Computed values

At the ωB97X-D3(BJ) level, gaseous Ge(NMe2)4 (name: tetrakis(dimethylamino)germane) shows a zero-point energy correction of 9.029 eV. At the ωB97X-D3(BJ) level, gaseous AlCl3(NHMe2)⁺ (doublet, in loosely held pieces, cation of: trichloro(dimethylamine)aluminium) shows a zero-point energy correction of 2.621 eV. According to ωB97X-D3(BJ), gaseous Nb(NtBu)H3⁻ (doublet, anion of: (tert-butylimido)trihydridoniobium) has a zero-point energy correction of 3.845 eV. At the ωB97X-D3(BJ) level, gaseous TaF3Cl⁺ (singlet, cation of: chlorotrifluorotantalum) shows a zero-point energy correction of 0.232 eV, a lowest harmonic frequency of 154 cm-1 and a harmonic wavenumber of the highest-frequency mode of 793 cm-1. According to ωB97X-D3(BJ), gaseous MoS3 (name: molybdenum trisulfide) has a zero-point energy correction of 0.144 eV. At the ωB97X-D3(BJ) level, gaseous GaCl2(OiPr) (name: dichloro(isopropoxo)gallium) shows a zero-point energy correction of 2.765 eV. According to ωB97X-D3(BJ), gaseous Si(GeH3)(OMe)3 (name: (germyl)trimethoxysilane) has a zero-point energy correction of 4.170 eV. At the ωB97X-D3(BJ) level, gaseous ZrMeCl2 (name: dichloro(methyl)zirconium) shows a zero-point energy correction of 0.975 eV, a lowest harmonic frequency of 41 cm-1 and a harmonic wavenumber of the highest-frequency mode of 3123 cm-1. At the ωB97X-D3(BJ) level, gaseous ZnCl2(SMe2) (name: dichloro(dimethyl sulfide)zinc) shows a zero-point energy correction of 2.191 eV. According to ωB97X-D3(BJ), gaseous NHCl⁻ (singlet, anion of: chlorohydridonitrogen) has a zero-point energy correction of 0.323 eV. According to ωB97X-D3(BJ), gaseous Hf(SMe)4⁻ (doublet, anion of: tetrakis(methanethiolato)hafnium) has a zero-point energy correction of 4.210 eV. At the ωB97X-D3(BJ) level, gaseous Ru(OH)2⁻ (quartet, anion of: dihydroxoruthenium) shows a zero-point energy correction of 0.647 eV, a lowest harmonic frequency of 134 cm-1 and a harmonic wavenumber of the highest-frequency mode of 3876 cm-1. According to ωB97X-D3(BJ), gaseous Sc(NH2)3⁺ (doublet, cation of: triamidoscandium) has a zero-point energy correction of 2.006 eV. According to ωB97X-D3(BJ), gaseous Ga(AsH3) (name: (arsine)gallium) has a zero-point energy correction of 0.630 eV, a lowest harmonic frequency of 118 cm-1 and a harmonic wavenumber of the highest-frequency mode of 2294 cm-1. According to ωB97X-D3(BJ), gaseous HfEt(NMe2)3 (name: tris(dimethylamido)(ethyl)hafnium) has a zero-point energy correction of 8.424 eV. According to ωB97X-D3(BJ), gaseous Ti(NMe2)2(OH)2⁻ (doublet, anion of: bis(dimethylamido)dihydroxotitanium) has a zero-point energy correction of 5.066 eV.